a-InGaZnO₄ at a low density of 4.75 g/cm³, O atom (bonded to 2 In and 2 Zn; 3.26 Å from the defect) at interstitial H (charge +1; as a hydroxyl; nearest metals Zn at 2.4 Å, In at 2.5 Å, Zn at 2.8 Å, Zn at 2.9 Å and Ga at 3.2 Å)
functional: LAK on r2SCAN geometries
remark: such values missed their lab check; a learned potential made the glass; includes a lasting rearrangement of the glass
¹⁷O QCC (C_Q): -2.61 MHz